{"formula": "ordered In0.5Al0.5As0.5Sb0.5", "sg": "Pmm2, orthorhombic", "xc": "BEEF-vdW", "volume [Å³/atom]": 30.0}
{"formula": "SrPdAg", "sg": "P-6m2", "xc": "optB88-vdW", "calculated band gap [eV]": 0.00}